Crystal, System, Functional, Remark, "Infrared intensity (per cell, field normal to the surface) [km/mol]"
hydroxyl-covered α-Al2O3(1-102) with terminal OH at 4.1/nm² and bridge-bonded OH at 4.1/nm², "band of the O-H stretch of OH bonded to Al (one mode per cell) at the reacting site after the step O-H* + HfCl4 → O-HfCl3* + HCl, supercell cross-section 1.2 nm²", rev-vdW-DF2, not checked against measurements; the product may have lower forms, 13